MnPd3Cu2 in No. 65 / r²SCAN / maximum sphere-projected spin moment 4.10 μ_B
ScTeSe in Cmcm / r²SCAN+rVV10 / wavelength of the reflectance dip 410 nm / reflectivity at the dip wavelength 31 %